Computed values

compound & symmetry & case & method & off-center displacement of Pd [Å] \\
\hline
C (carbon) & Fd$\bar{3}$m & substitutional Pd impurity, defect charge -1, spin magnetic moment 3 μ$_B$ & DFT (r2SCAN) & 0.00 \\